First-principles data

Sc3Se2S2 (space group #12) by DFT-r2SCAN → heat of formation -2.09 eV/atom
AlGa2Te3 (space group #12) by r²SCAN+rVV10 → heat of formation -0.43 eV/atom
zinc-blende AlAs (space group F-43m) by DFT-r2SCAN → heat of formation -0.63 eV/atom [experiment: formation enthalpy -116.32 kJ/mol (298.15 K)]
RuxMn1−xSi (x = 0.5) (space group #198), chemically disordered alloy by DFT-r2SCAN → heat of formation -0.50 eV/atom
AlxHf1−xB2 (x = 0.25) (space group #191), chemically disordered alloy by DFT-r2SCAN → heat of formation -0.76 eV/atom
Fe0.254Pt0.746 (space group Fm-3m), random alloy by DFT-r2SCAN → heat of formation -0.22 eV/atom
ZrTe2S6 (space group #12) by r²SCAN+rVV10 → heat of formation -0.54 eV/atom
GaSb0.933N0.067 (space group F-43m), random alloy by r²SCAN+rVV10 → heat of formation -0.16 eV/atom
Ru0.75Ge0.25O2 (space group P42/mnm), random alloy by DFT-r2SCAN → heat of formation -1.33 eV/atom
titanite-type MnSi2O5 by r²SCAN+U → heat of formation -2.79 eV/atom
TbMo6S8 (space group R-3) by DFT-r2SCAN → heat of formation -1.07 eV/atom
SrxBa1−xO2 (x = 0.114) (space group #139), chemically disordered alloy by DFT-r2SCAN → heat of formation -2.08 eV/atom
Zr5Si0.75Pt2.25 (space group #193), chemically disordered alloy by DFT-r2SCAN → heat of formation -0.87 eV/atom
Ni0.5Zn0.5CO3 (space group R-3c), random alloy by r²SCAN+U → heat of formation -1.58 eV/atom
Zr5Ge1.5Ga1.5 (space group #193), chemically disordered alloy by DFT-r2SCAN → heat of formation -0.74 eV/atom
W3V5 (space group #65) by DFT-r2SCAN → heat of formation -0.05 eV/atom